SnGe₃Si₁₀ in R3m
functional: GFN1-xTB (tight binding)
density of electronic states g(E) within roughly 0.4 eV on either side of the Fermi level: 0.099 states/eV per atom

MgCoAgIn in P-42m, on the lattice of MgIrAgIn
functional: r2SCAN meta-GGA
density of electronic states g(E) within roughly 0.4 eV on either side of the Fermi level: 0.355 states/eV per atom
spin polarization near E_F: -28.01 %
highest spin magnetic moment among all atomic sites: 1.804 μ_B

V₉Se₈ in P1
functional: r2SCAN+SOC
density of electronic states g(E) within roughly 0.4 eV on either side of the Fermi level: 0.609 states/eV per atom

SnSi₂ in Pmna
functional: r2SCAN meta-GGA
density of electronic states g(E) within roughly 0.4 eV on either side of the Fermi level: 0.099 states/eV per atom

NbPt₄S₆Se₄ in P3m1, +0.8% uniaxial strain along [11-20]
functional: rev-vdW-DF2
density of electronic states g(E) within roughly 0.4 eV on either side of the Fermi level: 0.275 states/eV per atom
energy relative to the unstrained structure: 0.505 meV per atom
uniaxial stress (tension positive): 1.009 GPa

Mn₄Rh₄CuIr₃Si₄ in P-43m
functional: HSE06 hybrid DFT
density of electronic states g(E) within roughly 0.4 eV on either side of the Fermi level: 0.211 states/eV per atom
spin polarization near E_F: 45.05 %
highest spin magnetic moment among all atomic sites: 4.044 μ_B

NbW₂Mo₃Co₇ in R3m, -2.4% biaxial strain in the (0001) plane
functional: DFT (PBEsol)
density of electronic states g(E) within roughly 0.4 eV on either side of the Fermi level: 1.181 states/eV per atom
spin polarization near E_F: -1.57 %
highest spin magnetic moment among all atomic sites: 0.350 μ_B
energy relative to the unstrained structure: 28.95 meV per atom
average in-plane normal stress (+ tensile, − compressive): -15.45 GPa

NiSi₂P₃ in Cm, Imm2 order
functional: r2SCAN meta-GGA
density of electronic states g(E) within roughly 0.4 eV on either side of the Fermi level: 0.247 states/eV per atom

NiZn₂O₄ in Imma, -2.25% biaxial strain in the (010) plane
functional: DFT (PBEsol)
remark: doubtful: the average over energy may be far from the value at the Fermi level itself, and can even change the other way
density of electronic states g(E) within roughly 0.4 eV on either side of the Fermi level: 0.375 states/eV per atom

Na2CoSe2 in Ibam, spins parallel
functional: DFT-LDA
density of electronic states g(E) within roughly 0.4 eV on either side of the Fermi level: 0.779 states/eV per atom
spin polarization near E_F: -4.49 %
highest spin magnetic moment among all atomic sites: 0.833 μ_B

Ta2CrSi2C5 in P3m1
functional: r2SCAN meta-GGA
density of electronic states g(E) within roughly 0.4 eV on either side of the Fermi level: 0.228 states/eV per atom
spin polarization near E_F: 22.35 %
highest spin magnetic moment among all atomic sites: 2.206 μ_B

NbMoTe₄ in P-3m1
functional: GAM
density of electronic states g(E) within roughly 0.4 eV on either side of the Fermi level: 0.488 states/eV per atom

Ta2TiSiC4 in P3m1, P3m1 order with 30% unlike pairs
functional: rSCAN
density of electronic states g(E) within roughly 0.4 eV on either side of the Fermi level: 0.334 states/eV per atom

Sc₃CoGaAl₂SnGe in Ima2
functional: DFT (PBEsol)
density of electronic states g(E) within roughly 0.4 eV on either side of the Fermi level: 0.398 states/eV per atom

VPt2S2Se4 in P-3m1, spins ferromagnetic
functional: r2SCAN meta-GGA
density of electronic states g(E) within roughly 0.4 eV on either side of the Fermi level: 0.427 states/eV per atom
spin polarization near E_F: 63.12 %
highest spin magnetic moment among all atomic sites: 1.619 μ_B

IrGa₂O₆ in Pnnm, +2% uniaxial strain along [100]
functional: r2SCAN meta-GGA
density of electronic states g(E) within roughly 0.4 eV on either side of the Fermi level: 0.458 states/eV per atom
energy relative to the unstrained structure: 1.240 meV per atom
uniaxial stress (tension positive): 1.959 GPa